| formula | space group | system | experimental value | method | remark | result |
|---|---|---|---|---|---|---|
| cubic Al1 N1 | F-43m | - | Al1 N1 (wurtzite, P63mc): formation enthalpy = -318.4 kJ/mol (300 K) | r2SCAN | - | E_form -1.61 eV per atom |
| cubic Co2 Fe1 Si1 | Fm-3m | - | - | r2SCAN | - | incompressibility 227 GPa |
| ilmenite-type ZnTiO3 | R-3 | - | - | r2SCANh, of the electrons alone, at long wavelengths | - | birefringence Δn 0.209; refr. index 2.224 |
| orthorhombic Hg1 I3 Sb1 Zn2 | Pmm2 | - | - | DD-r2SCANH with spin-orbit coupling | - | Eg^dir − Eg (DD-r2SCANH) 0.02 eV |
| cubic Bi3 Sm1 | Pm-3m | - | - | r2SCAN+rVV10 | - | E_form -0.47 eV per atom |
| tetragonal Bi2 Th1 | P4/nmm | - | - | r2SCAN+rVV10 | - | spin polarization of the current (negative for minority spin) 0.00 %; square root of the Fermi-surface average of v_F² 8.30 10⁵ m/s; minimum plasma frequency over all directions 3.00 eV; resistivity × mean free path (ρλ) 23.5 10⁻¹⁶ Ω m²; resistivity times electron mean free path along the axis where the product is smallest 19.2 10⁻¹⁶ Ω m²; ρλ figure of merit along the least favorable axis 41.9 10⁻¹⁶ Ω m² |
| tetragonal As1 Cd1 Sb3 Zn1 | P4_1 | (001) facet | - | r2SCAN | - | E_surf 0.32 J m⁻² |
| SrBiFeTiO6 | Pc | - | - | r2SCAN+U | - | incompressibility 131 GPa |
| spinel Mg2GeO4 | - | - | shear modulus = 110 GPa (spinel, single crystal, 298 K) | r2SCAN | - | shear modulus μ 109 GPa; elastic modulus 272 GPa |
| tetragonal Cu1 Ta1 W3 | P4/nmm | - | - | revTPSS | - | E_form 0.02 eV per atom |
| orthorhombic S4 Tm3 | Cmmm | - | - | r2SCAN | - | mass per unit volume 6.65 g/cm³; energy above the convex hull of competing phases 2 meV atom⁻¹; density of states at the Fermi level 0.21 per eV per atom |
| Tb2Al | P63/mmc | - | - | PBEsol | 4f levels left out | computed band gap Eg 0.00 eV |
| tetragonal Pt2 Sn2 Ta1 Y1 | I-42d | compare: mixture | - | PBEsol | - | V0 (PBEsol) 21.43 A^3/atom; E_f (PBEsol) -0.841 eV per atom |
| orthorhombic O2 Te1 | Pnma | - | O2 Te1 (P41212): density = 5.9 g/cm³, cohesive energy = 3.57 eV per atom (heats of formation) | r2SCAN | - | mass per unit volume 5.92 g/cm³; energy above the convex hull of competing phases 74 meV atom⁻¹; cohesive energy 3.63 eV per atom |
| tetragonal Sc1 Te1 | P4/nmm | spin-orbit: if heavy | - | Eliashberg theory (on r2SCAN's linear response, with PBEsol's spin-orbit correction) | - | r2SCAN superconducting coherence length in the clean limit, including any spin-orbit correction 107 nm; λ⟨ω²⟩ (r2SCAN, with any SOC correction) 125 meV² |
| BaSr2Hf6N9 | P-31m | - | - | PBEsol | - | magnetization M 0.00 μB per atom |
| rhombohedral Po2 Te3 | R-3m | (11-26) facet | - | PBEsol | - | E_surf 0.33 J m⁻² |
| trigonal Ge3 Se2 Te1 | P3m1 | temperature: 600, bands: hse06, carriers: electrons, doping: 19 | - | perturbation theory (r2SCAN) | - | ε_inf specified in the AMSET settings 28.7 |
| triclinic As16 Hg3 Mg1 | P-1 | temperature: 600, carriers: electrons, doping: 19 | - | r2SCAN | - | second-best-axis μn at 600 K computed with AMSET 43 cm²/(V s); fraction of electron scattering due to polar phonons in the pure crystal at 600 K 92 %; 1/τ_POP (electrons, pure crystal, 600 K) 78.1 per ps; electron mobility at n = 10¹⁹ cm⁻³ and 600 K (AMSET) 47 cm²/(V s); AMSET n-type conductivity at 600 K for n = 10¹⁹ cm⁻³ 76 S/cm; n-type PF_max at 600 K (AMSET, best axis) 48.1 μW/(cm K²) |
| CoNi | R-3m | (0001) surface | - | r2SCAN | - | E_surf 2.21 J m⁻² |
| triclinic As4 B2 Ge1 O13 Si1 | P1 | - | - | HSE06 | - | computed Eg^dir 5.84 eV; computed SOC-corrected band gap 5.81 eV; mass per unit volume 2.55 g/cm³; energy above the convex hull of competing phases 36 meV atom⁻¹ |
| tetragonal C13 P1 Si12 | I-4 | (110) facet | - | r2SCAN | - | E_surf 3.09 J m⁻² |
| orthorhombic Al2 N3 Sc1 | Pmn2_1 | - | - | r2SCAN | - | E_form -1.68 eV per atom |
| V2BrClF4 | P21/m | - | - | r2SCAN+U+rVV10 | - | shear modulus μ 21 GPa; elastic modulus 54 GPa |